DFT results

We ran r²SCAN on Al at the Σ3 (111)[1-10] symmetric tilt grain boundary in bcc W (substituting on the most open W site, one solute atom per 0.70 nm²) (remark: this method missed its lab check) and found that its E<sub>seg</sub> vs. substitutional solute in bulk W (E<sub>seg</sub> < 0: segregation favored) is -0.41 eV.